Simulation summary

compound	space group	theory	heat of formation [eV per atom]	experiment
germania	P6_422, #181	SevenNet-l3i5+D3(BJ) (machine-learned potential)	-1.57	GeO2 (phase not stated): formation enthalpy = -580 kJ/mol, or -2 eV/atom (298 K)